Simulation summary

DFT (r2SCAN) predicts that Mg3Cu2Zn9 (Immm) has an average Bader volume of Mg of 6.3 Å³, an average Bader volume of Cu of 16.1 Å³ and an average Bader volume of Zn of 18.1 Å³.

DFT (r2SCAN) predicts that the 119Sn Mössbauer spectrum of Sc2Ni3IrSn4 (P-4m2) has a mean IS (vs. CaSnO3 or SnO2) of 1.57 mm/s.